Simulation summary

crystal & system & theory & remark & result \\
\hline
adsorbate-free buckled-dimer Si(100)-p(2×2) surface & one impact of a neutral 50 eV Ar atom, incident at 75° from the normal, on a line that passes 1.56 Å from Si at the top and 1.55 Å from Si 0.7 Å below the top, slab at 0 K & r2SCAN+rVV10 on r2SCAN geometries & not checked against measurements; one trajectory, not a mean; too near zero to tell its sign & lasting energy change (of the relaxed slab and whatever left it, at rest, over the untouched slab and the free projectile) 0.18 eV \\
(2×1)-reconstructed Si$_{0.5}$Ge$_{0.5}$(100) surface with every dimer atom capped by a single Cl & one impact of a neutral 35 eV Ar atom, incident along the normal, aimed at a point 0.1 Å from the highest atom, which is Cl, on a line that passes 0.10 Å from Cl 2.0 Å above the top and 0.75 Å from Ge at the top, slab at 0 K & r2SCAN meta-GGA & not checked against measurements; a longer run might end differently; one trajectory, not a mean & lasting energy change (of the relaxed slab and whatever left it, at rest, over the untouched slab and the free projectile) 5.31 eV \\
rearranged form of bare β-Si3N4(0001) & one impact of a neutral 25 eV C atom, incident along the normal, on a line that passes 1.78 Å from N 0.8 Å below the top and 0.46 Å from Si 1.9 Å below the top, slab at 0 K & r2SCAN+rVV10 on r2SCAN geometries & not checked against measurements; one trajectory, not a mean & lasting energy change (of the relaxed slab holding the C and whatever left it, at rest, over the untouched slab and the free projectile) -5.94 eV \\
GaN(0001), with three Cl for every four top Ga atoms & one impact of a neutral 25 eV Ar atom, incident along the normal, aimed at a point 0.1 Å from the highest Ga atom, on a line that passes 1.78 Å from Cl 1.8 Å above the top and 1.85 Å from Cl 1.8 Å above the top, slab at 0 K & PBEsol on r2SCAN geometries & not checked against measurements; one trajectory, not a mean & lasting energy change (of the relaxed slab and whatever left it, at rest, over the untouched slab and the free projectile) 3.65 eV \\